{"compound": "MnCoSb", "space_group": "Fm3̄m, cubic", "method": "DFT (r2SCAN)", "electronic DOS in a window of about ±0.4 eV centered on the Fermi energy [states/eV per atom]": 0.409, "spin polarization near the Fermi level [%]": 19.24, "maximum spin magnetic moment on a single atom [μB]": 4.104}
{"compound": "Ca₂MgPt₇P₃", "space_group": "I4̄m2, tetragonal", "system": "neutral Mgᵢ, calculated in a cell of 26 atoms", "method": "MS-B86bl", "electronic DOS in a window of about ±0.4 eV centered on the Fermi energy [states/eV per atom]": 0.301}
{"compound": "TaNb₂WS₈", "space_group": "Pmm2, orthorhombic", "system": "Cl_S (next to 1 Nb and 2 Ta), 1 of 16 replaced", "method": "HSE06+D3(BJ)", "electronic DOS in a window of about ±0.4 eV centered on the Fermi energy [states/eV per atom]": 0.296}
{"compound": "Mg₁₄SiSb", "space_group": "P6̄m2, hexagonal", "system": "neutral V_Mg (next to 12 Mg), calculated in a cell of 32 atoms", "method": "vdW-DF-cx", "electronic DOS in a window of about ±0.4 eV centered on the Fermi energy [states/eV per atom]": 0.383}
{"compound": "Fe₁₃Ge₃", "space_group": "Pm3̄m, cubic", "system": "Mo_Fe (site 1 of 4), 1 of 26 replaced", "method": "GAM", "electronic DOS in a window of about ±0.4 eV centered on the Fermi energy [states/eV per atom]": 0.769, "spin polarization near the Fermi level [%]": -41.82, "total spin magnetic moment of the cell [μB]": 58.89, "maximum spin magnetic moment on a single atom [μB]": 2.757}
{"compound": "Lu₃ScHfN₄", "space_group": "Cm, monoclinic", "method": "DFT (r2SCAN)", "electronic DOS in a window of about ±0.4 eV centered on the Fermi energy [states/eV per atom]": 0.333, "enthalpy of mixing ΔH_mix from the I4/m end members Sc₄HfN₄ and Lu₄HfN₄ [meV atom⁻¹]": 10.46}
{"compound": "Mg₃Ni₈Sn", "space_group": "Cm, monoclinic", "system": "neutral V_Mg (next to 4 Mg and 12 Ni), calculated in a cell of 36 atoms", "method": "hybrid DFT (HSE06)", "electronic DOS in a window of about ±0.4 eV centered on the Fermi energy [states/eV per atom]": 0.587}
{"compound": "CrB-type nickel monoboride", "system": "O_B, 8.33% O substitution", "method": "hybrid DFT (HSE06)", "electronic DOS in a window of about ±0.4 eV centered on the Fermi energy [states/eV per atom]": 0.219}
{"compound": "Sr₂Ir₃AgGe₄", "space_group": "C222, orthorhombic", "system": "neutral V_Ir (4-fold site), calculated in a cell of 30 atoms", "method": "DFT (PBEsol)", "electronic DOS in a window of about ±0.4 eV centered on the Fermi energy [states/eV per atom]": 0.565}
{"compound": "Ta₃NbW₂Ru₂", "space_group": "Pmm2, orthorhombic", "method": "AM05", "electronic DOS in a window of about ±0.4 eV centered on the Fermi energy [states/eV per atom]": 0.574}
{"compound": "YPt₂Cu", "space_group": "I4/mmm, tetragonal", "method": "DFT (r2SCAN)", "electronic DOS in a window of about ±0.4 eV centered on the Fermi energy [states/eV per atom]": 0.319}
{"compound": "La₂Au₄Ga₃Sb", "space_group": "P4̄m2, tetragonal", "method": "hybrid DFT (HSE06)", "electronic DOS in a window of about ±0.4 eV centered on the Fermi energy [states/eV per atom]": 0.398}
{"compound": "MgGd₃O", "space_group": "R3̄m, rhombohedral", "method": "mBEEF", "electronic DOS in a window of about ±0.4 eV centered on the Fermi energy [states/eV per atom]": 0.785, "maximum spin magnetic moment on a single atom [μB]": 7.076}
{"compound": "Ba₂Pt₈As", "space_group": "Cm, monoclinic", "method": "DFT (PBEsol)", "electronic DOS in a window of about ±0.4 eV centered on the Fermi energy [states/eV per atom]": 0.520}
{"compound": "TiCo", "space_group": "Cmcm, orthorhombic", "method": "r²SCAN+rVV10", "electronic DOS in a window of about ±0.4 eV centered on the Fermi energy [states/eV per atom]": 0.586}
{"compound": "PdNi₂InSb", "space_group": "P3m1, trigonal", "system": "neutral V_In, calculated in a cell of 30 atoms", "method": "hybrid DFT (HSE06)", "electronic DOS in a window of about ±0.4 eV centered on the Fermi energy [states/eV per atom]": 0.415}